Task: estimate the DD-RSH-CAM result for CaBe2N2 in I4/mcm, No. 140.
Answer: computed excess of the least direct gap over the band gap by DD-RSH-CAM 0.22 eV

Q: What does DD-RSH-CAM give for Mg2PN3 in Cc, No. 9?
A: The computed excess of the least direct gap over the band gap by DD-RSH-CAM is 0.06 eV.

Q: What does DD-RSH-CAM with spin-orbit coupling give for CaPbCl4 in I41/amd, No. 141?
A: The computed excess of the least direct gap over the band gap by DD-RSH-CAM is 0.55 eV.

Task: estimate the DD-RSH-CAM with spin-orbit coupling result for Sr3PbI4F4 in P4mm, No. 99.
Answer: computed excess of the least direct gap over the band gap by DD-RSH-CAM 0.00 eV

Q: What does DD-RSH-CAM with spin-orbit coupling give for Cs2LiSbBr6 in Fm-3m, No. 225?
A: The computed excess of the least direct gap over the band gap by DD-RSH-CAM is 0.48 eV.

Task: estimate the DD-RSH-CAM with spin-orbit coupling result for RaZrS3 in Pm-3m, No. 221.
Answer: computed excess of the least direct gap over the band gap by DD-RSH-CAM 0.31 eV

Q: What does DD-RSH-CAM with spin-orbit coupling give for BiSbS2Cl2 in Pmc21, No. 26?
A: The computed excess of the least direct gap over the band gap by DD-RSH-CAM is 0.00 eV.

Q: What does DD-RSH-CAM with spin-orbit coupling give for defect chalcopyrite HgGa2Te4?
A: The computed excess of the least direct gap over the band gap by DD-RSH-CAM is 0.00 eV.

Task: estimate the DD-RSH-CAM with spin-orbit coupling result for CsZn4P3 in R-3m, No. 166.
Answer: computed excess of the least direct gap over the band gap by DD-RSH-CAM 0.27 eV

Q: What does DD-RSH-CAM with spin-orbit coupling give for Na6BiH2Br in P63/mmc, No. 194?
A: The computed excess of the least direct gap over the band gap by DD-RSH-CAM is 0.16 eV.

Q: What does DD-RSH-CAM with spin-orbit coupling give for K2TlCl3 in Immm, No. 71?
A: The computed excess of the least direct gap over the band gap by DD-RSH-CAM is 0.04 eV.

Task: estimate the DD-RSH-CAM result for Al3BN4 in Pm, No. 6.
Answer: computed excess of the least direct gap over the band gap by DD-RSH-CAM 0.00 eV

Q: What does DD-RSH-CAM give for CaC2 in I4/mmm, No. 139?
A: The computed excess of the least direct gap over the band gap by DD-RSH-CAM is 1.13 eV.

Q: What does DD-RSH-CAM with spin-orbit coupling give for CsBa2Br5 in I4/mcm, No. 140?
A: The computed excess of the least direct gap over the band gap by DD-RSH-CAM is 0.15 eV.

Task: estimate the DD-RSH-CAM with spin-orbit coupling result for NaGe3P3 in Pmc21, No. 26.
Answer: computed excess of the least direct gap over the band gap by DD-RSH-CAM 0.26 eV

Task: estimate the DD-RSH-CAM with spin-orbit coupling result for Cs2LiCoCl6 in P-3m1, No. 164.
Answer: computed excess of the least direct gap over the band gap by DD-RSH-CAM 0.18 eV